Task: estimate the r2SCAN+rVV10 result for Cs2CdGeSe4 (space group I-42m).
Answer: ΔHf -0.97 eV atom⁻¹

Q: What does DFT (r2SCAN) give for the (12-32) surface of RbPbF3 (space group R3c) (remark: perhaps lowered by a distortion)?
A: The surface energy is 0.25 J m-2.

Q: What does DFT (r2SCAN) give for the PbGeTe2 (11-20) surface (space group R3m)?
A: The surface energy is 0.27 J m-2.

Q: What does DFT (r2SCAN) give for B2 MnNi (space group Pm-3m)?
A: The ΔHf is -0.29 eV atom⁻¹.

Q: What does hybrid DFT (HSE06) give for orthorhombic BaSi2 (space group Pnma) (temperature: 300)?
A: The lattice thermal conductivity along the c axis at 300 K (BTE, HSE06) is 1.32 W/(m K).
In experiments on BaSi2 (Pnma), the thermal conductivity is 1.55 W/(m K) (293 K).

Task: estimate the DFT (r2SCAN) result for the CsSrI3 (010) surface (space group Cmcm).
Answer: surface energy 0.20 J m-2

Q: What does DFT (r2SCAN) give for L10 MnPd?
A: The ΔHf is -0.55 eV atom⁻¹.

Task: estimate the DFT (r2SCAN) result for Ru9Pd7As48 (space group R-3).
Answer: ΔHf -0.33 eV atom⁻¹